- a-In–Ga–Zn–O with cation ratio In:Ga:Zn = 2:1:3, O atom (bonded to 1 In, 1 Ga and 1 Zn; 2.90 Å from the defect) at an O vacancy (charge 0; the missing O was bonded to 3 In and 1 Zn; nearest metals Zn at 1.9 Å, In at 1.9 Å, In at 2.1 Å, In at 2.3 Å and Ga at 3.3 Å): LAK on r2SCAN geometries (remark: such values missed their lab check; a learned potential made the glass) C_Q(¹⁷O) 4.43 MHz
- monoclinic ZrO2 [P21/c], Ta on Zr's site next to Y on Zr's site, charge +1, spin 1/2, about C1 symmetry, nucleus: O with 2 Zr at 2.17 to 2.19 Å and 1 Y at 2.36 Å, with the most spin: PBEsol on HSE06 geometries ¹⁷O isotropic hyperfine coupling constant -17.6 MHz, anisotropic ¹⁷O hyperfine coupling constant b (A∥ = a + 2b) -71.7 MHz, ¹⁷O quadrupolar coupling constant CQ -8.21 MHz, net spin within the atom's Voronoi cell 0.497 electrons